First-principles data

According to DFT (LDA), a neutral missing Ga atom (site 1 of 6) in rhombohedral InGa₆P₅As₂ [R3m, rhombohedral] (42-atom cell, from the pure elements) (remark: doubtful: it includes the strain energy of another functional's geometry) has a defect formation enthalpy ΔH_f of 4.39 eV.
According to DFT (LDA), a neutral missing La atom (8-fold site) in triclinic La₃InSn₃ [P-1, triclinic] (28-atom cell, from the pure elements) (remark: doubtful: it includes the strain energy of another functional's geometry) has a defect formation enthalpy ΔH_f of 3.13 eV.
At the DFT-PBEsol level, a neutral missing Ca atom in tetragonal Ca₂Zn₄Ga₃Si [P-4m2, tetragonal] (30-atom cell, from the pure elements) shows a defect formation enthalpy ΔH_f of 3.24 eV.
According to PET-OMat-S (machine-learned potential), a neutral Ir vacancy (site 1 of 2) in Ti6Ir7Al16 [Fm-3m] (29-atom cell, from the pure elements) has a defect formation enthalpy ΔH_f of 2.78 eV.
At the DFT-PBEsol level, a neutral Y-on-Mg antisite in orthorhombic Mg₂YAg [Cmcm, orthorhombic] (32-atom cell, from the pure elements) shows a defect formation enthalpy ΔH_f of 0.57 eV.
According to BEEF-vdW, a neutral missing Co atom (site 6 of 6) in monoclinic Co₃Cu₂ [Cm, monoclinic] (30-atom cell, Cu-rich) (remark: doubtful: it includes the strain energy of another functional's geometry) has a defect formation enthalpy ΔH_f of 1.34 eV.
At the DFT-HSE06 level, a neutral missing Sb atom in tetragonal Ti₅In₂Sb [I4/mmm, tetragonal] (32-atom cell, from the pure elements) (remark: doubtful: it includes the strain energy of another functional's geometry) shows a defect formation enthalpy ΔH_f of 5.65 eV.
According to DFT-r2SCAN, a neutral Pd interstitial in tetragonal TiPd₅Si [P4/mmm, tetragonal] (28-atom cell, from the pure elements) has a defect formation enthalpy ΔH_f of 1.38 eV.
According to WC, a neutral Ga-on-Al antisite in rhombohedral GaAlSe₃ [R3c, rhombohedral] (30-atom cell, from the pure elements) (remark: doubtful: it includes the strain energy of another functional's geometry) has a defect formation enthalpy ΔH_f of 1.10 eV.
According to DFT-PBEsol, a neutral missing Ti atom (site 2 of 2) in tetragonal Ti₂Co₂Ni₂GaAl [P-4m2, tetragonal] (32-atom cell, from the pure elements) has a defect formation enthalpy ΔH_f of 3.11 eV.
According to r2SCAN-L, a neutral Au vacancy in Au2Ag5Al [Pbam] (32-atom cell, from the pure elements) (remark: doubtful: it includes the strain energy of another functional's geometry) has a defect formation enthalpy ΔH_f of 0.87 eV.
At the r2SCAN+rVV10 level, a neutral missing Ni atom (site 5 of 5) in tetragonal VNi₁₄Ga [P4/mmm, tetragonal] (32-atom cell, from the pure elements) (remark: doubtful: it includes the strain energy of another functional's geometry) shows a defect formation enthalpy ΔH_f of 1.77 eV.
At the AM05 level, a neutral C vacancy (site 1 of 2) in Hf4Ti2Al3C3 [C2/c] (24-atom cell, from the pure elements) (remark: doubtful: it includes the strain energy of another functional's geometry) shows a defect formation enthalpy ΔH_f of 3.17 eV.
According to DFT-HSE06, a neutral missing Si atom (site 5 of 11) in monoclinic Ge₄Si₁₁C [Cm, monoclinic] (32-atom cell, from the pure elements) (remark: doubtful: it includes the strain energy of another functional's geometry) has a defect formation enthalpy ΔH_f of 3.32 eV.
At the DFT-HSE06 level, a neutral missing Cu atom (site 3 of 5) in orthorhombic AgCu₉ [Cmmm, orthorhombic] (50-atom cell, Cu-rich) (remark: doubtful: it includes the strain energy of another functional's geometry) shows a defect formation enthalpy ΔH_f of 0.87 eV.
According to vdW-DF3-opt1, a neutral missing Se atom (site 4 of 4) in orthorhombic Pb₅Sn₂Se₇ [Immm, orthorhombic] (28-atom cell, from the pure elements) (remark: doubtful: it includes the strain energy of another functional's geometry) has a defect formation enthalpy ΔH_f of 2.38 eV.
According to PET-OMat-S (machine-learned potential), a neutral missing Zr atom in tetragonal ScZr₂Al [P4/mmm, tetragonal] (32-atom cell, from the pure elements) has a defect formation enthalpy ΔH_f of 1.95 eV.
At the DFT-r2SCAN level, a neutral Sr interstitial in SrPtAl6 [P4/mmm] (32-atom cell, from the pure elements) shows a defect formation enthalpy ΔH_f of 2.86 eV.
According to r2SCAN+rVV10, a neutral S vacancy (next to 4 Cd) in MgCd3S2Se2 [Amm2] (32-atom cell, from the pure elements) has a defect formation enthalpy ΔH_f of 3.00 eV.
At the r2SCAN+rVV10 level, a neutral Br-on-I antisite in monoclinic Mn₂Cl₂BrI [Cm, monoclinic] (24-atom cell, from the pure elements) shows a defect formation enthalpy ΔH_f of -0.69 eV.
At the DFT-HSE06 level, a neutral missing La atom (next to 6 Te) in trigonal La₃Te₂S [P-3m1, trigonal] (24-atom cell, from the pure elements) (remark: doubtful: it includes the strain energy of another functional's geometry) shows a defect formation enthalpy ΔH_f of 1.33 eV.
At the PET-OMAD-S (machine-learned potential) level, a neutral missing Mg atom in tetragonal MgLaGa₂Al [I-4m2, tetragonal] (25-atom cell, from the pure elements) shows a defect formation enthalpy ΔH_f of 0.68 eV.
According to rev-vdW-DF2, a neutral missing As atom (site 1 of 3) in orthorhombic In₂Al₃As₃Sb₂ [Imm2, orthorhombic] (50-atom cell, from the pure elements) (remark: doubtful: it includes the strain energy of another functional's geometry) has a defect formation enthalpy ΔH_f of 2.17 eV.
At the r2SCAN+rVV10 level, a neutral missing C atom (next to 6 Cr) in rhombohedral Ti₂Cr₂C₃N [R-3m, rhombohedral] (32-atom cell, from the pure elements) (remark: doubtful: the cells may be in different spin or electronic states, so their differences needn't come from the stated change) shows a defect formation enthalpy ΔH_f of -2.47 eV.
According to DFT-r2SCAN, a neutral missing Al atom (site 3 of 4) in rhombohedral InGa₂Al₄N₇ [R3m, rhombohedral] (42-atom cell, from the pure elements) has a defect formation enthalpy ΔH_f of 8.94 eV.
According to DFT-PBEsol, a neutral In-on-Cu antisite in CaCu4In [F-43m] (24-atom cell, from the pure elements) has a defect formation enthalpy ΔH_f of 0.09 eV.
According to DFT-PBEsol, a neutral Mg vacancy (site 4 of 4) in Sr2Mg5In3 [P-4m2] (30-atom cell, from the pure elements) has a defect formation enthalpy ΔH_f of 0.53 eV.
According to DFT-HSE06, a neutral missing Mg atom (site 1 of 3) in monoclinic Mg₅Ag₆Al [C2/m, monoclinic] (24-atom cell, from the pure elements) (remark: doubtful: it includes the strain energy of another functional's geometry) has a defect formation enthalpy ΔH_f of 1.26 eV.
According to r2SCAN+SOC, neutral interstitial C in hexagonal Ba₂PtCuSb₂ [P-6m2, hexagonal] (24-atom cell, from the pure elements) (remark: doubtful: it includes the strain energy of another functional's geometry) has a defect formation enthalpy ΔH_f of 3.14 eV.
According to DFT-HSE06, a neutral Pd vacancy (next to 4 Cu, 2 Hf and 6 Pd) in HfPd5Cu2 [C2/m] (32-atom cell, from the pure elements) (remark: doubtful: it includes the strain energy of another functional's geometry) has a defect formation enthalpy ΔH_f of 2.06 eV.
According to r2SCAN+SOC, a neutral Se interstitial in rhombohedral Mg₂Cd₂SeTe₃ [R3m, rhombohedral] (32-atom cell, from the pure elements) (remark: doubtful: it includes the strain energy of another functional's geometry) has a defect formation enthalpy ΔH_f of 1.18 eV.
According to DFT-r2SCAN, a neutral missing K atom in monoclinic K₂SrZn₂S₄ [C2/m, monoclinic] (27-atom cell, from the pure elements) has a defect formation enthalpy ΔH_f of 3.56 eV.